LAK on r2SCAN geometries predicts that an In atom (neighbours O at 2.03, 2.13, 2.18 and 2.20 Å; nearest metal Zn at 3.03 Å; 1.82 Å from the defect) with the most spin in its sphere at an O vacancy (charge +1; the missing O was bonded to 2 In, 1 Ga and 1 Zn; nearest metals In at 1.8 Å, In at 2.1 Å, Ga at 2.1 Å, Zn at 2.7 Å and In at 3.1 Å) in amorphous form of InGaZnO$_4$ (remark: not checked against measurements; a learned potential made the glass; the isotropic part lacks core polarization) has a ¹¹⁵In hyperfine tensor average (A$_{xx}$ + A$_{yy}$ + A$_{zz}$)/3 of 2531 MHz, a smallest-magnitude eigenvalue of the In-115 hyperfine matrix of 2449 MHz, an intermediate-magnitude principal value of the ¹¹⁵In hyperfine tensor of 2455 MHz and a strongest principal hyperfine coupling to the indium-115 nucleus of 2687 MHz. LAK on r2SCAN geometries predicts that an In atom (bonded to 5 O at 2.05 to 2.20 Å) in amorphous indium-gallium oxide (3:1 In:Ga) (defect-free, quenched sample 3) (remark: such values missed their lab check, which had only other elements; a learned potential made the glass) has a QCC C_Q for In-115 of -254 MHz. rev-vdW-DF2 predicts that the surface reaction CH$_3$N(CH$_3$)CH$_2$CHCH$_2$_ads → N(CH$_3$)$_2$_ads + CH$_2$CHCH$_2$_ads at the Al-terminated (001) surface of θ-CuAl$_2$ has a C-N separation at the saddle point for the dissociating bond of 2.16 Å, a rigid-slab imaginary frequency at the first-order saddle point, given as a positive number of 287 cm^-1, a q$_{ads}$(TS), net Bader charge of -1.56 e and a zero-point vibrational energy correction to the forward reaction barrier of -0.11 eV. LDA on r2SCAN+rVV10 geometries predicts that a free-standing (100) film of 8 cation layers cut from rock salt (Fm-3m) MgO (2×2 cell, with 1 × (3 O replaced by 2 N) on each face per 35 Å² cell) (remark: not checked against measurements) has a surface energy (mean of both faces, relative to the crystal and free NH3 and H2O at 0 K) of 5.25 J/m², an energy relative to the bulk rock salt (Fm-3m) phase and free NH3 and H2O at 0 K of 718.3 meV per cation, a reaction energy per 3 O replaced by 2 N in the bare film, consuming NH$_3$ and releasing H$_2$O (negative if favorable) of 8.881 eV and a magnitude of the vacuum potential step across the slab of 0.00 eV. a collision-limit estimate on CCSD(T)//PBE0-D3(BJ) predicts that the gas-phase reaction Si(NMe2)3(OSiH3) → Si(NMe2)2(OSiH3) + NMe2 (remark: not checked against measurements) has a common logarithm of an upper bound on the high-pressure-limit rate constant in s⁻¹ at 200 °C of -26.3, a common logarithm of an upper bound on the high-pressure-limit rate constant in s⁻¹ at 300 °C of -18.2 and a common logarithm of an upper bound on the high-pressure-limit rate constant in s⁻¹ at 400 °C of -12.5. DD-RSH-CAM gives Cu on Al's site in α-Al2O3 (space group R-3c) a nearest-neighbour distance d$_{NN}$ of Cu (neighbour: O), charge -1 of 1.91 Å, a Cu displacement from the ideal lattice site, charge state -1 of 0.09 Å, a nearest-neighbour distance d$_{NN}$ of Cu (neighbour: O), charge -2 of 1.94 Å and a Cu displacement from the ideal lattice site, charge state -2 of 0.53 Å. PBEsol predicts that monoclinic (P21/c) Hf0.5Zr0.5O2 with Y on 12.5% of the cation sites and compensating vacancies on 3.12% of the O sites (clamped to the polar phase's (001) plane at -2% biaxial strain, in its own lowest orientation, one quasi-random Hf14Zr14Y4O62 cell) (remark: not checked against measurements) has a minimum pseudocubic lattice parameter of 4.971 Å, a median of the three pseudocubic lattice parameters of 5.141 Å and a length of the longest pseudocubic cell edge of 5.397 Å. ωB97M-V/C-PCM//B3LYP-D4 gives the reaction of Si(CH$_3$)$_3$(OSiF$_3$) with H$_2$O in water to give Si(OH)(CH$_3$)$_3$ and SiF$_3$(OH) (undissociated molecules at 1 mol/L in pure water, no explicit solvent) (remark: checked against only a few measurements) a Gibbs free energy change for the reaction at 25 °C of 12.1 kJ mol⁻¹. ωB97M-V/SMD//B3LYP-D4 gives the aqueous cleavage of the In-O bond of In(OH)2(H2O)-OZn(OH)(H2O)2 (a cluster model of an oxide of In, Ga, Zn or Sn, such as IGZO or ITO) by OH⁻ (3 further explicit waters, etchant at 1 mol/L, hydrolysis) (remark: this method missed its lab check; includes the metal's uptake of water; the metal may hold too few waters; forms with a further bridge, which can be much lower, were left out) a Gibbs free energy of the reactant complex relative to the separated reactants at 25 °C of -38.2 kJ mol⁻¹, a ΔG$_{TS}$ relative to the free reactants for In–O bond scission at 25 °C of 0.5 kJ mol⁻¹ and a ΔG(separated reactants → product complex) at 25 °C of -20.4 kJ mol⁻¹. HSE06 predicts that Ir on Pt's site beside a vacancy of Se in free-standing monolayer 1T-PtSe2 (remark: such values missed their lab check) has a donor level (1+/0) above E$_v$ of 0.24 eV, a donor level (1+/0) below E$_c$ of 1.74 eV, an absolute (+1/0) transition level (vacuum level = 0) of -5.90 eV, an acceptor level (0/1-) above E$_v$ of 1.18 eV, an acceptor level (0/1-) below E$_c$ of 0.80 eV and an absolute (0/-1) transition level (vacuum level = 0) of -4.96 eV. PBEsol + Landauer transport gives Ti at the (11-24)[1-100] symmetric tilt boundary in hexagonal close-packed Ru (substituting for Ru, 3.1 solute atoms per nm²) (remark: the same calculation in r2SCAN missed its lab check on pure metals' clean boundaries; may not be converged) a change in specific resistance relative to the clean grain boundary of -0.052 fΩ m², an ASR (area-specific resistance) of 0.689 fΩ m², a 1 − T̄ (T̄ = mean electron transmission probability) of 54.7 % and a Landauer conductance divided by cross-sectional area of 0.7936 ×10¹⁵ S/m². transition-state theory on rev-vdW-DF2//r2SCAN+rVV10 (no better than guessing on published processes) predicts that the initial uptake of bis(ethylcyclopentadienyl)ruthenium after the inhibitor butanal (100 Pa; a full layer wherever it stays) on clean Ru(0001) surface versus an a-Al$_2$O$_3$ surface with 7.2 OH groups per nm² (precursor at 10 Pa) (remark: this method missed its lab check on sticking probabilities; first steps on ideal surfaces, not a film's selectivity; one patch of a glass that a learned potential made; the slab has a lower form; this approach missed its lab check on selectivity; uptake on Al2O3 is rough; uptake on Ru(0001) is rough) has a log10[uptake rate on Ru(0001) / uptake rate on Al$_2$O$_3$] at 150 °C of 4.2, a log10[uptake rate on Ru(0001) / uptake rate on Al$_2$O$_3$] at 250 °C of 3.5 and a log10[uptake rate on Ru(0001) / uptake rate on Al$_2$O$_3$] at 350 °C of 3.1. r2SCAN gives an O atom (neighbours Zn at 1.90 Å (which has 4 O), Zn at 1.91 Å (4 O), Zn at 1.97 Å (4 O); 3.0 Å from the defect) at an O vacancy holding one H (charge -1; as H on metal; the missing O was bonded to 2 Ga and 1 Zn; nearest metals Ga at 1.6 Å, Zn at 2.0 Å, In at 3.0 Å, Zn at 3.2 Å and Zn at 3.4 Å) in amorphous mixed oxide of indium, gallium and zinc in the atomic proportions 1:1:2 (remark: not checked against measurements; a learned potential made the glass; it may ionize in a larger cell; metals trap two of the electrons, and in HSE06 such forms are almost never as stable as charge +1; includes a lasting rearrangement of the glass; without the cell's charged background, about 0.2 eV higher per unit of positive charge; with the core hole its sign may differ) an initial-state chemical shift of the O 1s binding energy from its mean in the defect-free film of -0.65 eV and a defect-induced initial-state shift in the O 1s binding energy of the same atom of -0.57 eV. harmonic transition-state theory on optB88-vdW//rev-vdW-DF2 gives the reaction Hf(NH)I* → HfNI* + H* on Hf/N-terminated HfN(100) (remark: the same calculation in rev-vdW-DF2 missed its lab check on barriers; the program warned about an electronic state; the barrier may be too low, as DFT didn't follow the whole path) a log10 k$_f$(200 °C) in s⁻¹ of 2.1, a log10 k$_f$(300 °C) in s⁻¹ of 4.0, a log10 k$_f$(400 °C) in s⁻¹ of 5.3 and a log10 of the reverse rate constant in s⁻¹ at 300 °C, per site at unit coverages of 5.9. ωB97X-D3(BJ) gives gaseous WOBr2 (name: dibromooxotungsten) (remark: a ground state's spin is unsure) a harm. freq. (mode 1/6, ascending) of 68 cm^-1, a harm. freq. (mode 2/6, ascending) of 93 cm^-1, a harm. freq. (mode 3/6, ascending) of 176 cm^-1, a harm. freq. (mode 4/6, ascending) of 265 cm^-1, a harm. freq. (mode 5/6, ascending) of 310 cm^-1 and a harm. freq. (mode 6/6, ascending) of 1087 cm^-1. r2SCAN on r2SCAN+rVV10 geometries predicts that an S atom (bonded to 3 Rh of the surface) of reacted COS (split into CO (on Rh) and S (on Rh)) on clean Rh(111) (coverage 1.01 per nm²) (remark: other products may be lower) has a Bader atomic charge q(S) in the electronic ground state of -0.23 e, an atoms-in-molecules (AIM) charge on S with the core vacancy present and its charge counted of -0.32 e and a Bader electrons gained by the adsorbate upon core-hole creation (overestimates the charge transfer) of 1.09. r2SCAN predicts that Bi1 K2 Sn1 (space group Pbcm) (r2SCAN structure, axes c < a < b) (remark: without dispersion, so weakly bound layers or chains may lie too far apart) has a ρ₀λ product along a (constant mean free path approximation) of 648 ×10⁻¹⁶ Ω m², a resistivity–mean free path product for transport along b, constant-λ approximation of 417 ×10⁻¹⁶ Ω m², a (ρ₀λ)_c, constant mean free path of 31.0 ×10⁻¹⁶ Ω m² and a ρ×λ figure of merit (constant mean free path, from the isotropic average of the conductivity tensor) of 82.9 ×10⁻¹⁶ Ω m². PBEsol on rescaled r2SCAN geometries (VASP) gives S on C's site at the triple Shockley stacking fault (5,3) on (0001) in SiC (space group P63mc) (4H polytype, Zhdanov numbers counted towards the Si face, charge 0, relative to its hexagonal site in the bulk) (remark: not checked against measurements; the charge may not stay on the guest; a lower structure may be missing) an E$_{seg}$ (cubic stacking, 0.9 Å from the fault midplane toward the cation face) of -0.719 eV, a relative energy of the site in a cubic-stacked layer 1.6 Å from the fault centre towards the anion-terminated face of -1.024 eV and a relative energy of the site in a cubic-stacked layer 4.1 Å from the fault centre towards the anion-terminated face of -1.117 eV. rev-vdW-DF2 gives MoHO2Br adsorbed on Mo(110) (remark: some starts fell apart, so it may be short-lived) a total net Bader charge summed over the adsorbate atoms of -2.21 e, an adsorption-induced work function shift Δφ for a surface area of 1.12 nm² per adsorbate of -0.31 eV and a highest-frequency harmonic mode of the adsorbate of 1393 cm^-1. PBE0-D3(BJ)//ωB97X-D3(BJ) gives the gas-phase formation of Al(C$_2$H$_5$)$_2$I and C$_2$H$_6$ from Al(C$_2$H$_5$)$_3$ and HI by protonolysis (remark: the same calculation in ωB97M-V missed its lab check on activation energies) a ΔH‡(298 K) relative to separated reactants on the singlet surface of -21.5 kJ mol⁻¹. r2SCAN+rVV10 predicts that (100)-(2×1) Si$_{0.5}$Ge$_{0.5}$ with a single H on each dimer atom, having adsorbed 2.4 HCl per nm² (1.23 nm² cell) (remark: a rebuilt layer, which a real surface needn't reach; one random arrangement of the alloy) has a mean net atomic charge (Bader) before modification, surface Si that gains 1 added H neighbors of 0.85 e, a mean Bader charge of surface Si bonded to 1 added H, after modification of 1.50 e, an average length of intact back bonds to Ge and Si before modification, for surface Si that bonds to 1 added H of 2.378 Å and an average length of intact back bonds to Ge and Si after modification, for surface Si bonded to 1 added H of 2.370 Å. r2SCAN+rVV10 predicts that the reaction C-H* + HfCl4 → C-HfCl3* + HCl (ligand exchange on a hydrogen-ended surface) on diamond(111), with one H on each top C atom (0.88 nm² cell) has a ΔE$_{ZPE}$ of the intrinsic activation barrier (adsorbed state → TS) of -0.16 eV, a ΔZPE of the transition state relative to the separated reactants of -0.15 eV, a ΔZPE_ads before reaction of 0.01 eV and a difference in zero-point energy between the separated products and the separated reactants (products minus reactants) of -0.18 eV. rev-vdW-DF2//r2SCAN+rVV10 predicts that the reaction SH* → S* + H* (decomposition of an adsorbed fragment; the group's H moves to a surface Si atom that is two bonds from its site, and its S atom bonds to a surface Si atom that is two bonds from its site) at the two atoms of one dimer (Si-SH and Si-H) on clean Si(001)-(2×1) apart from the reaction site (2.36 nm² cell) (remark: r2SCAN+rVV10 missed its lab check on barriers; a spin crossing wasn't calculated) has an activation energy from the start of the reaction path of 0.66 eV. PBEsol gives Li1 Nb1 O3 (space group R3c) (LiNbO3-type structure, in compression along [10-10], other stresses relaxed) a σ$_{true}$ (compression positive) at compressive strain ε = 0.8% of 1.34 GPa, a σ$_{true}$ (compression positive) at compressive strain ε = 2% of 3.55 GPa, a σ$_{true}$ (compression positive) at compressive strain ε = 4% of 7.45 GPa, a σ$_{true}$ (compression positive) at compressive strain ε = 6% of 11.6 GPa, a σ$_{true}$ (compression positive) at compressive strain ε = 8% of 16.0 GPa and a σ$_{true}$ (compression positive) at compressive strain ε = 10% of 20.6 GPa. LC-ωPBE-D3(BJ)/SMD//B3LYP-D4 gives the aqueous cleavage of the Hf-N bond of Hf(OH)3-NH2 (a cluster model of the oxidised surface of a nitride of Hf) by F⁻ (3 further explicit waters, etchant at 1 mol/L, a path on which the metal first binds the new group) (remark: this method missed its lab check; the change with temperature is unreliable; the metal has fewer neighbors than in many solids, so may react far more easily than its film; the metal may hold too few waters; ωB97M-V's barriers on metals are below measured ones) a log10 of the Eyring rate constant per bond (s⁻¹) at 80 °C and 1 M etchant of 5.6. PBEsol on HSE06 geometries predicts that N on O's site next to interstitial H in monoclinic ZrO2 (space group P21/c) (charge -1, spin 1/2, on the O site with 3 Zr at a mean 2.09 Å, about C1 symmetry, nucleus: Zr with 7 O at 2.09 to 2.27 Å, 3.3 Å from the atom with the most spin) (remark: hardly checked against measurements for such a metal; this charge is never the stable one; much of the isotropic part may be the PAW potential's error; the isotropic part is numerically unsure by about 3 MHz; the orbital term is left out, and may be large; the isotropic part lacks core polarization) has an isotropic hyperfine parameter a for zirconium-91 of 22.3 MHz. HSE06 gives Nb substituting for Se in free-standing monolayer 2H-WSe$_2$ (remark: such sites, shapes and spins missed their lab check) a total magnetic moment (spin only) in charge state +1 of 0.0 μ_B, a d$_{min}$(Nb–W) in charge state +1 of 2.60 Å, a net Bader charge of Nb in the +1 charge state of 0.89 e, a total magnetic moment (spin only) in charge state 0 of 1 μ_B, a d$_{min}$(Nb–W) in charge state 0 of 2.63 Å and a net Bader charge of Nb in the 0 charge state of 0.83 e. HSE06 ΔSCF on r2SCAN geometries gives the nearest metal to an H on metal at an O vacancy holding one H (charge +1) in amorphous mixed oxide of indium, gallium and zinc in the atomic proportions 3:1:2 (remark: not checked against measurements; a learned potential made the glass; some sites aren't minima in HSE06; some sites include a lasting rearrangement of the glass) an In 3d ΔBE spread (1σ over the 9 selected sites that are In) of 0.21 eV. harmonic transition-state theory on rev-vdW-DF2 predicts that the reaction HCl* → Cl* + H* on Si-terminated tetragonal MoSi2(112) precovered with 9.7 F per nm² (1.24 nm² cell) (remark: this method missed its lab check on clean surfaces' barriers; the surface itself rearranges; may include a further rebuilding of the surface; any barrier to entering the layer is left out) has a base-10 logarithm of the reaction probability per incident gas molecule at 300 °C, if not blocked by the layer of -4.3. RPBE ΔSCF on r2SCAN+rVV10 geometries predicts that a Ti atom (bonded to 4 Cl, and to Si of the surface) of intact adsorbed TiCl4 on clean NiSi(010) slab (Miller indices referred to the Pnma cell with b shortest) (coverage 0.89 per nm²) (remark: not checked against measurements; the thin slab distorts; the surface is metastable, as it has a lower form; may be in another magnetic state; at best metastable, as a reacted form is lower; less sure for a transition metal in a compound) has a Ti 2p3/2 BE shift from Ti with 4 bonded Cl neighbors in TiCl$_4$ vapor (WF of the adsorbate-free surface added) of -5.89 eV. r2SCAN-D4/SMD//B3LYP-D4 with no outer waters gives the aqueous conversion of [Ta(C3H2O4)(C3H3O4)(OH)2(H2O)] (distorted octahedral, singlet, ligand bound by 3 carboxyl O, protonated at carboxyl O) to [Ta(C3H2O4)2(OH)(H2O)] (octahedral, singlet, ligand bound by 4 carboxyl O) (balanced by liquid water; ligand, in any protonation state: malonate) (remark: not checked against measurements) a ΔG°(25 °C) of 0.4 kJ mol⁻¹. PBE0-D3(BJ)/SMD//B3LYP-D4 predicts that the aqueous reaction HF + In(OH)2(OInF2(H2O))(H2O) → InF3(H2O) + In(OH)3(H2O) (undissociated molecules at 1 mol/L in pure water, no explicit solvent) (remark: checked against only a few measurements; the continuum hydrates HF too weakly) has a Gibbs free energy change for the reaction at 25 °C of 13.2 kJ mol⁻¹.